Simulation summary

r²SCAN+rVV10 with HSE06 band edges predicts that an antimony-on-selenium antisite defect (Sb_Se) in orthorhombic antimony triselenide [Pnma] (Wyck. 4c, x/a = 0.11, y/b = 0.25, z/c = 0.96) (remark: The perfect crystal gains by a distortion that a defect or a carrier set off in another calculation, so it is probably unstable at 0 K, and these numbers are for the undistorted form) has a luminescence band width at 300 K for capture of an electron by the defect with charge 0 of 0.24 eV. DFT-r2SCAN gives a random alloy of Pd0.25Pt0.75Si [Pnma] a heat of formation of -0.65 eV/atom.